First-principles data

hydroxylated anatase TiO2(001), with 4.7 terminal OH per nm², I atom (in H2ISi; bonded to Si; accepting 2 H bonds from O) of reacted SiH2I2 (split into H2ISi (on O) and I (on Ti)), coverage 0.78 per nm²; r²SCAN on r²SCAN+rVV10 geometries (remark: the real surface's full reconstruction is left out; other products may be lower); ground-state q_Bader(I): -0.60 e; Bader charge of I with the core hole (hole charge included): 0.11 e; Bader electrons gained by the adsorbate upon core-hole creation (overestimates the charge transfer): 0.18